Computed values

Calculations on ordered CaLi4As0.5P1.5 (Pm, no. 6) with DFT-HSE06 (remark: doubtful: it includes the strain energy of another functional's geometry) yield a mixing energy relative to CaLi4P2 and CaLi4As2 in the R-3m structure of 2.010 meV per atom.